DFT results

## cubic indium oxide, In-site Cu, indium site having 6 oxygen neighbours, mean distance 2.19 Å, excess of spin-up over spin-down worth 2 μB at charge 0 and 1 μB at charge -1, charge 0 relaxed to a metastable form
DFT-r2SCAN results
mass-weighted lattice relaxation ΔQ between the 0 and -1 charge states: 2.28 amu^½ Å
max. atomic displacement, 0/-1: 0.25 Å

## beta-Si3N4 (P63/m), B on Si's site next to interstitial H, charge 0, C1 symmetry, local vibrational mode: the 4th highest of 4, in a phonon gap
DFT-r2SCAN results
remark: its lab check passed, but had no case like this; may lie within the host's longitudinal optical band
ν_harm: 777 cm^-1
harmonic wavenumber with deuterium substituted for the hydrogen atom of the defect: 764 cm^-1

## bare MgO(100), Si atom (in H9NSi3; bonded to 4 H and N, and to O of the surface) of reacted trisilylamine (rearranged), coverage 0.71 per nm²
r2SCAN ΔSCF on r2SCAN+rVV10 geometries results
remark: not checked against measurements; other products may be lower
shift in Si 2p3/2 binding energy from that of Si bonded to 3 H and N in SiH3(NSi2H6) vapor: -2.65 eV
initial-state part of the Si 2p3/2 shift (relative to Si bonded to 3 H and N in gaseous SiH3(NSi2H6)): -1.21 eV
final-state (screening) part of the Si 2p3/2 shift (relative to Si bonded to 3 H and N in gaseous SiH3(NSi2H6)): -1.44 eV

## bare α-Al2O3(0001), Si atom (bonded to N and 3 C) of intact adsorbed SiMe3(NMe2), coverage 0.73 per nm²
HSE06 ΔSCF on r2SCAN+rVV10 geometries results
remark: not checked against measurements
chemical shift of the silicon 2p3/2 binding energy relative to Si with one N and 3 C neighbours in N,N-dimethyltrimethylsilylamine vapour: 0.36 eV